Simulation summary

compound  system  theory  remark  result
OH-terminated amorphous HfO2 (6.7 OH nm⁻²)  reaction InCp → In* + C5H5* (InCp = (cyclopentadienyl)indium), 1.19 nm² supercell  HSE06-D3(BJ)//r2SCAN+rVV10  not checked against measurements; one patch of a glass that a learned potential made  E(adsorbed products) − E(separated reactants) -0.54 eV
clean TiN(100)  reaction Mo(CO)6 → Mo(CO)5* + CO* at a full inhibitor layer of benzotriazole (bound by benzotriazole → C6H4N3* + ½ H2; 5.0 per nm²), in-plane cell area 1.78 nm², pressure of the gas 10 Pa  transition-state theory on optB88-vdW//r2SCAN+rVV10  not checked against measurements; from a constrained structure, not a true saddle; the final products' energy is unknown; with estimated vibrations  log10 of the net rate per site in s⁻¹ at 150 °C, ignoring competing reactions -88.7; log10 of the net rate per site in s⁻¹ at 250 °C, ignoring competing reactions -72.1; log10 of the net rate per site in s⁻¹ at 350 °C, ignoring competing reactions -60.8
methylated a-SiO2 representing SiOCH, with surface densities of 2.8 nm⁻² for Si-CH3 and 1.4 nm⁻² for OH  dimethylamine adsorbed on a full inhibitor layer of (dimethylamino)trimethylsilane (bound by SiMe3(NMe2) + H* → SiC3H9* + C2H7N; 0.7 per nm²), 1.45 nm² supercell  transition-state theory on ωB97M-V//r2SCAN+rVV10  r2SCAN+rVV10 missed its lab check on layers' densities and losses; one patch of a glass that a learned potential made; the slab may have a lower form  decadic logarithm of the molecular desorption rate constant in s⁻¹ at 150 °C 12.3; decadic logarithm of the molecular desorption rate constant in s⁻¹ at 250 °C 12.9
hydroxylated monoclinic ZrO2(-111), with 4.5 bridging OH per nm²  reaction O-H* + Ru(cymene)(chd) → O-Ru(chd)(cymene·H)* (Ru(cymene)(chd) = (1,3-cyclohexadiene)(p-cymene)ruthenium), 1.33 nm² cell, gas at 10 Pa  transition-state theory on rev-vdW-DF2//r2SCAN+rVV10  this method missed its lab check on sticking probabilities; a lower path may exist; the product can fall back, so it assumes a further step that takes 1 s; with estimated vibrations  log10 of the net rate per site in s⁻¹ at 150 °C, ignoring competing reactions -20.6; log10 of the net rate per site in s⁻¹ at 250 °C, ignoring competing reactions -19.6; log10 of the net rate per site in s⁻¹ at 350 °C, ignoring competing reactions -18.9; log10 of the net rate per site in s⁻¹ at 450 °C, ignoring competing reactions -18.4
bare Cu(111)  reaction SiMe2Cl2 → C2H5Cl2Si* + H* (by C-H scission; SiMe2Cl2 = dichlorodimethylsilane), 0.88 nm² cell  RPBE//r2SCAN+rVV10  r2SCAN+rVV10 missed its lab check on barriers  Ea from the adsorbed state 1.91 eV; ETS relative to the separated reactants 2.33 eV
bare Ru(0001)  reaction [C9H15N2]* + Hf(NMe2)4 → NMe2* + [C9H15N2]Hf(NMe2)3* (Hf(NMe2)4 = tetrakis(dimethylamido)hafnium) at a full inhibitor layer of 1,3-diisopropylimidazol-2-ylidene (bound by IiPr → C9H15N2* + ½ H2; 1.9 per nm²), 1.57 nm² cell, gas at 10 Pa  transition-state theory on optB88-vdW//r2SCAN+rVV10  not checked against measurements; from a constrained structure, not a true saddle; the final products' energy is unknown; with estimated vibrations  log10 of the net rate per site in s⁻¹ at 150 °C, ignoring competing reactions -47.0; log10 of the net rate per site in s⁻¹ at 250 °C, ignoring competing reactions -39.3; log10 of the net rate per site in s⁻¹ at 350 °C, ignoring competing reactions -34.0
bare W(110)  WOCl4 adsorbed on a full inhibitor layer of butanethiol (bound by BuSH → C4H9S* + ½ H2; 6.1 per nm²), less one molecule per cell,, 1.48 nm² cell  r2SCAN+rVV10  not checked against measurements; it binds more strongly between the inhibitors; the adsorbed precursor is ionized, so this holds only at about one per cell; the reference layer relaxed to a lower form  molecular adsorption energy (negative if bound) -1.77 eV